Gold on the indium site (Au_In) in bixbyite indium(III) oxide (No. 206) (on the In site with 6 O neighbours at a mean 2.18 Å, net spin 0 μB at charge +2 and 1 μB at charge +1) was studied in HSE06 (remark: one charge is never the lowest (negative U); the host also self-traps holes; such energies were too low in their lab check), where its vertical luminescence energy for valence-band hole capture, initial defect charge +1 equals 0.14 eV.